AgGa2Pd8 (C2/m) by PET-OMAD-S (machine-learned potential) => Hill-averaged shear modulus GH 45.06 GPa, E_Hill 124.0 GPa, VRH Poisson's ratio 0.376, longitudinal wave velocity of the polycrystalline aggregate 4.466 km/s, isotropic aggregate VS 1.993 km/s, Debye temperature from elastic constants 273.8 K
Cs2BaCd2O4 (C2/m) by SevenNet-l3i5 (machine-learned potential) => Hill-averaged shear modulus GH 16.17 GPa, E_Hill 41.98 GPa, VRH Poisson's ratio 0.298, longitudinal wave velocity of the polycrystalline aggregate 3.250 km/s, isotropic aggregate VS 1.744 km/s, Debye temperature from elastic constants 200.9 K
Cu2HgS2Se2Sn (Fmm2) by MACE-MPA-0 (machine-learned potential) => Hill-averaged shear modulus GH 17.94 GPa, E_Hill 48.44 GPa, highest Γ-point phonon frequency of the simulation cell 283.1 cm-1, energy relative to the composition-weighted average of Cu2HgSnSe4 and Cu2HgSnS4 in their I-42m forms 3.315 meV per atom, VRH Poisson's ratio 0.350, longitudinal wave velocity of the polycrystalline aggregate 3.644 km/s
MgCd3Zn2S6 (Cm) by PET-OMat-S (machine-learned potential) => Hill-averaged shear modulus GH 21.38 GPa, E_Hill 57.01 GPa, VRH Poisson's ratio 0.333, longitudinal wave velocity of the polycrystalline aggregate 4.611 km/s, isotropic aggregate VS 2.306 km/s, Debye temperature from elastic constants 268.6 K
Ru4PdSi5 (P4/mmm) by PET-OMat-S (machine-learned potential) => Hill-averaged shear modulus GH 74.39 GPa, E_Hill 200.6 GPa, stiffness matrix element C11 406.6 GPa, stiffness matrix element C12 111.2 GPa, stiffness matrix element C13 163.3 GPa, stiffness matrix element C33 302.1 GPa
Cd2Hg3SeTe4 (C2) by PET-MAD-S 1.6 (machine-learned potential) => Hill-averaged shear modulus GH 12.48 GPa, E_Hill 33.92 GPa, highest Γ-point phonon frequency of the simulation cell 169.3 cm-1, energy relative to the composition-weighted average of Cd5SeTe4 and Hg5SeTe4 in their I-4 forms -1.832 meV per atom, VRH Poisson's ratio 0.358, longitudinal wave velocity of the polycrystalline aggregate 2.865 km/s
NaAgTeI6 (R3) by HSE06+D3 => Hill-averaged shear modulus GH 4.60 GPa, E_Hill 11.81 GPa, energy relative to the composition-weighted average of Ag2TeI6 and Na2TeI6 in their R-3 forms 2.913 meV per atom, VRH Poisson's ratio 0.285
MgScGaSe4 (P222) by hybrid DFT (HSE06) => Hill-averaged shear modulus GH 12.62 GPa, E_Hill 33.80 GPa, energy relative to the composition-weighted average of MgSc2Se4 and MgGa2Se4 in their P-42m forms 16.38 meV per atom, VRH Poisson's ratio 0.339, longitudinal wave velocity of the polycrystalline aggregate 3.642 km/s, isotropic aggregate VS 1.798 km/s